Calculated properties

gas-phase reaction of CuI with SiCl$_3$ to give atomic copper and SiCl$_3$I by PBE0-D3(BJ)//ωB97X-D3(BJ) (remark: the same calculation in ωB97M-V missed its lab check on activation energies; the saddle lies below the separated products) => activation enthalpy at 298 K relative to the separated reactants on the doublet surface -41.5 kJ mol⁻¹
gas-phase reaction Hf(MeCp)2(CH3)2 + SiH3OSiOSiH3 → Hf(Si(CH3)(OSiH3)2)(MeCp)2(CH3), second reactant: a molecular model of a twofold Si, which is a silylene; surface modeled: silica by r²SCAN-D4//ωB97X-D3(BJ) (remark: not checked against measurements) => activation enthalpy at 298 K relative to the separated reactants on the singlet surface -18.5 kJ mol⁻¹
gas-phase reaction MoO2(acac)2 + cyclo[NHSiH2NHSiH2] → MoO2(NHSiH2NHSiH2OC(CH3)(CHC(O)(CH3)))(acac), second reactant: a molecular model of a silazane ring of two Si; surface modeled: silicon nitride; acac: acetylacetonate by r²SCAN-D4//ωB97X-D3(BJ) (ωB97X-V for some structures) (remark: not checked against measurements; another of the model's groups binds in the highest saddle, which may lie too low; a structure keeps a stray imaginary mode; part of the path wasn't followed, so the barrier may be higher) => activation enthalpy at 298 K relative to the separated reactants on the singlet surface 20.9 kJ mol⁻¹
gas-phase reaction MoH2Cp2 + SiF(OH)(OSiH3)2 → MoH(OSiF(OSiH3)2)Cp2 + H2, second reactant: a molecular model of a silanol beside a fluoride; surface modeled: silica by PBE0-D3(BJ)//ωB97X-D3(BJ) (remark: not checked against measurements) => activation enthalpy at 298 K relative to the separated reactants on the singlet surface 146.3 kJ mol⁻¹
gas-phase abstraction Pt(CH3)3Cp + O → Pt(CH2)(CH3)2Cp + OH by ωB97M-V//ωB97X-D3(BJ) (remark: this method missed its lab check on activation energies) => ΔH‡ (298 K, triplet path, vs. separated reactants) -1.3 kJ mol⁻¹
gas-phase silylation Sc(acac)3 + SiH4 → Sc(SiH3)(acac)2 + Hacac, Hacac: acetylacetone (enol), acac: acetylacetonate by PW6B95-D3(BJ)//ωB97X-D3(BJ) (remark: not checked against measurements; the saddle lies below the separated products) => activation enthalpy at 298 K relative to the separated reactants on the singlet surface 199.5 kJ mol⁻¹
gas-phase reaction Cu(acac) + NH$_3$ → CuH(acac)(NH$_2$), acac: acetylacetonate by r²SCAN-D4//ωB97X-D3(BJ) (remark: the same calculation in ωB97M-V missed its lab check on activation energies) => ΔH‡ (298 K, triplet path, vs. separated reactants) 188.1 kJ mol⁻¹
gas-phase protonolysis NiCl$_2$ + CH$_3$C(O)OH → Ni(CH$_3$C(O)O)Cl + HCl by CCSD(T)//ωB97X-D3(BJ) (remark: the same calculation in ωB97M-V missed its lab check on activation energies; its basis overbinds saddles with such heavy atoms, so the barrier is probably too low) => ΔH‡ (298 K, triplet path, vs. separated reactants) -42.5 kJ mol⁻¹